Computed values

Mg4SeTe3 (P4mm, tetragonal) by DFT-PBE (remark: doubtful: it includes the strain energy of another functional's geometry) => E_form -0.86 eV/atom
InSc2YN4 (Pmmm, orthorhombic), ε_biax = +3% in the (100) plane by DFT-PBEsol (remark: doubtful) => strain energy per atom 26.53 meV per atom
TiSnF8, sheet, +2% biaxial strain in its plane by HSEsol => calculated energy gap 6.02 eV
GaAu (Cmmm, orthorhombic) by rSCAN (remark: doubtful: it includes the strain energy of another functional's geometry) => E_form -0.08 eV/atom